AlCsF4 [P-62m], Hg(Al), on 1 of 6 sublattice sites; WC; M_tot per cell: 1 μB; largest single-site spin moment (m_max): 0.293 μB
AuAgRb2H6 (100) [I4/mmm], 11.7 Å slab; MS-PBEl; VBM depth below vacuum: 4.65 eV
Bi2Ba5OSe [P4/mmm], Sb(Se), on 1 of 4 sublattice sites; SCAN (remark: doubtful: it includes the strain energy of another functional's geometry); energy of substitution: 2.47 eV
ordered Hf0.5Zr0.5S1.75Se0.25 [P3m1], neutral Hf(i), calculated in a cell of 48 atoms; HLE16 (remark: doubtful: the moment doesn't fit the electron count, so bands are partly filled on this k-mesh); calculated maximum bandgap in the neighbourhood of the Fermi energy: 0.533 eV; calculated gap between the highest occupied and lowest unoccupied levels: 0.000 eV
CuAu2Ta (110) [P4mm], 4.1 Å slab; HSE06 hybrid DFT; calculated bandgap energy: 0.00 eV
RuMgO4 (001) [P2/c], 7.6 Å slab; HSE03; VBM depth below vacuum: 6.78 eV
ZnGa8Al2 [P4/mmm], neutral Ga vacancy (site 2 of 3), 33-atom cell, from the pure elements; HSE06 hybrid DFT (remark: doubtful: it includes the strain energy of another functional's geometry); formation energy: 0.15 eV
Al2CS [P-4m2], P substituting for C, 1 in 8; HSE06 hybrid DFT; calculated maximum bandgap in the neighbourhood of the Fermi energy: 1.239 eV; calculated gap between the highest occupied and lowest unoccupied levels: 0.000 eV
Mo3CsS3 (10-10) [P6_3/m], 8.0 Å slab; r2SCAN+rVV10 (remark: doubtful: it includes the strain energy of another functional's geometry); γ_surf: 0.29 J m-2
Al5W [P6_322], Nb(W), on 1 of 6 sublattice sites; SCAN+rVV10; DOS near E_F (about ±0.4 eV): 0.182 states/eV per atom
Mo2W5Nb [C2/m], neutral V(W) (next to 2 Mo, 1 Nb and 5 W), 24-atom supercell, referenced to the pure elements; r2SCAN meta-GGA; formation energy: 4.05 eV
Al2HfSc4 (0001) [R-3m], 21.8 Å slab; HSE06 hybrid DFT (remark: doubtful: it includes the strain energy of another functional's geometry); γ_surf: 1.30 J m-2
VTi2Si6 (001) [C222], 19.4 Å slab; r2SCAN meta-GGA; work function: 3.65 eV
NbTaSnO6 (010) [Cm], 3.8 Å slab; mBEEF (remark: doubtful: it includes the strain energy of another functional's geometry); γ_surf: 0.35 J m-2
Au2Nb [Cmcm], Cu(Au), on 1 of 24 sublattice sites; HSE06 hybrid DFT; energy of substitution: 0.40 eV
CoIr3Ru, (001)-oriented slab, ~10 Å thick, indexed on the ordered crystal's axes, outermost Ir replaced by Rh; DFT-LDA; calculated bandgap energy: 0.00 eV